Calculated properties

* tetragonal GaAsO4 in P-421m, No. 113: r2SCAN+rVV10 D_calc 6.14 g/cc, formation energy ΔEcp relative to the most competing phases 18 meV per atom, atomisation energy per atom 4.60 eV/atom; vs measured: GaAsO4 (hexagonal, P3121): density 4.2 g/cm³
* tetragonal Pt2YSi2 in P4/nmm, No. 129: r2SCAN cell volume per atom 17.1 Å^3/atom
* monoclinic CuPb7I16 in C2/m, No. 12: HSE06 computed E_gap 1.06 eV
* hexagonal AlBaBO4 in P63, No. 173: r2SCAN total magnetic moment per atom 0.00 μB/atom
* tetragonal Al8Cu4Y in I4/mmm, No. 139: r2SCAN D_calc 4.77 g/cc, formation energy ΔEcp relative to the most competing phases -6 meV per atom, atomisation energy per atom 4.07 eV/atom, DOS(EF) 0.25 per eV per atom
* Cl–Si–Si–H dimer with O inserted into the dimer bond: Quantum ESPRESSO (PBE, equivalent core) O(1s) core-electron binding energy shift -0.69 eV, 2p core-level shift (CLS) of the left silicon atom 1.78 eV
* trigonal Cd2CaSb2 in P-3m1, No. 164: r2SCAN+rVV10 computed E_gap 0.55 eV
* tetragonal YOCl: r2SCAN+rVV10 self-trapped hole (STH) binding energy 0.56 eV, self-trapped hole level depth 1.48 eV